Simulation summary

alpha-ZnP2O6; r2SCAN+rVV10; formation energy -2.3 eV/atom [experimental value: ZnP2O6 (phase not stated): formation enthalpy -497.9 kcal/mol, or -2.399 eV/atom (single crystal, 298.15 K)]